Crystal & Symmetry & Functional & Bulk modulus [GPa] \\
\hline
Zn2TiGeO6 & R3 & PBEsol & 206 \\